First-principles data

We ran Slack's formula on r2SCAN's elastic constants on MoBO4 [I41/amd] and found that its phonon thermal conductivity at room temperature (Slack model) is 20.1 W/m·K. We ran Slack's formula on r2SCAN+rVV10's elastic constants on Cs2BiIO6 [Fm-3m] and found that its phonon thermal conductivity at room temperature (Slack model) is 6.7 W/m·K.